## a-HfO2 (6.7 F/nm²), F atom (bonded to Cl; F-Cl 1.70 Å) of intact adsorbed ClF3, adsorption density 0.84 nm⁻²
r2SCAN ΔSCF on r2SCAN+rVV10 geometries results
remark: its lab check passed, but had no case like this; one small patch, and a learned potential made the glass; the surface is metastable, as it has a lower form; partly dissociated, with a bond stretched by over 18%; at best metastable, as a reacted form is lower; less sure, as electrons probably drifted into a level that the hole pulls down
core-level F 1s binding energy (from the vacuum level of the adsorbate-free surface, calibrated to one measured line): 690.45 eV

## TiN(111), with a full layer of NH in the places of the next N, F atom (bonded to Ti of the surface; accepting an H bond from N; one of 2 alike) of reacted F2 (split into 2 × F (on Ti)), coverage 1.08 per nm²
PBEsol ΔSCF on r2SCAN+rVV10 geometries results
remark: its lab check passed, but had no case like this; an idealized termination; other products may be lower
core-level F 1s binding energy (from the Fermi level, calibrated to one measured line): 683.85 eV